bare W(110), Ti atom (in Cl3Ti; bonded to 3 Cl, and to 4 W of the surface) of the adsorbed product of the step TiCl4 → TiCl3* + Cl*, coverage 0.88 per nm² / r2SCAN on r2SCAN+rVV10 geometries (remark: the product may have lower forms) / Bader charge on Ti in the ground state 1.54 e / QTAIM charge of Ti in the presence of the core hole, including the hole's charge 1.16 e / ΔN_Bader of the adsorbate (core-hole state minus ground state, overestimates charge transfer) 1.27
niobium disilicide in P6₂22, no. 180, Ti diffusion via vacancies, replacing niobium, with a niobium-site vacancy as its partner / r²SCAN / Bader charge on Ti at the saddle point 1.28 e / m_Ti at the TS 0 μ_B / relaxation volume at the saddle point 3.4 Å³ / minimum Ti-Si distance at the transition state 2.58 Å / minimum Ti-Nb distance at the transition state 3.19 Å
bare Ti(0001), surface Ti atom (bonded to H and 9 Ti; 0.1 Å below the adsorbate-free surface's top heavy atom) beside reacted HCOOH (split into CHO2 (on Ti) and H (on Ti)), coverage 0.84 per nm² / r2SCAN on r2SCAN+rVV10 geometries (remark: other products may be lower) / Bader charge on Ti in the ground state 0.04 e / QTAIM charge of Ti in the presence of the core hole, including the hole's charge -0.55 e
tantalum diboride in P6/mmm, no. 191, interstitial Ti (Tiᵢ) diffusion / r²SCAN / Bader charge on Ti at the saddle point 0.78 e / m_Ti at the TS 0 μ_B / relaxation volume at the saddle point 23.9 Å³ / minimum Ti-B distance at the transition state 1.97 Å / minimum Ti-Ta distance at the transition state 2.08 Å
TiO₂(001) (anatase, hydroxylated, terminal OH at 4.7 nm⁻²), Ti atom (in C3H9O3Ti; bonded to 3 O, and to 2 O of the surface) of the adsorbed product of the step O-H* + Ti(OMe)4 → O-Ti(OMe)3* + MeOH, adsorbed at an areal density of 0.78/nm² / r2SCAN on r2SCAN+rVV10 geometries (remark: the real surface's full reconstruction is left out; the product may have lower forms) / Bader charge on Ti in the ground state 2.27 e / QTAIM charge of Ti in the presence of the core hole, including the hole's charge 2.06 e / ΔN_Bader of the adsorbate (core-hole state minus ground state, overestimates charge transfer) 0.49
TiSi₂(001) (Strukturbericht C54, clean surface), Ti atom (in C6H18N3Ti; bonded to 3 N and H, and to 2 Si of the surface) of reacted TiCp(NMe2)3 (split into C6H18N3Ti (on Si and Ti) and C5H5 (on Ti)), adsorbed at an areal density of 0.64/nm² / r2SCAN on r2SCAN+rVV10 geometries (remark: the thin slab distorts; the surface is metastable, as it has a lower form; other products may be lower) / Bader charge on Ti in the ground state 1.67 e / QTAIM charge of Ti in the presence of the core hole, including the hole's charge 1.28 e / ΔN_Bader of the adsorbate (core-hole state minus ground state, overestimates charge transfer) 1.22
amorphous Ta2O5 with 4.7 OH per nm², Ti atom (in Cl3Ti; bonded to 3 Cl, and to 3 O of the surface) of the adsorbed product of the step O-H* + TiCl4 → O-TiCl3* + HCl, coverage 0.79 per nm² / r2SCAN on r2SCAN+rVV10 geometries (remark: one small patch, and a learned potential made the glass; the surface is metastable, as it has a lower form; the product may have lower forms) / Bader charge on Ti in the ground state 2.17 e
ScAl in Pm-3m, Ti migration by the vacancy mechanism, on Al's site, paired with a vacancy of Al / r²SCAN / Bader charge on Ti in the most stable configuration 0.17 e / Ti magnetic moment in the lowest-energy configuration 1.70 μ_B / defect relaxation volume in the ground state 3.0 Å³ / minimum Ti-Sc distance in the ground state 2.93 Å / minimum Ti-Al distance in the ground state 3.26 Å
interstitial Ti in amorphous Si₂N₂O, q = +3, average of the lowest-energy sites of the cells / r²SCAN (remark: a learned potential made the glass; the guest binds to a flaw of the glass in some cells) / net atomic charge of Ti from Bader analysis 1.95 e / net spin moment 1 μ_B